First-principles data

According to PBEsol, tetragonal diantimony tritelluride (Sb2Te3) (space group No. 109) (with the lattice vectors of In2Te3) has a min. optical phonon freq. at Γ (imag. as negative) of -53.93 cm^-1.
At the LDA level, cubic As1 Cu3 Se4 (space group No. 215) (at 1.5 GPa) shows a min. optical phonon freq. at Γ (imag. as negative) of 56.67 cm^-1.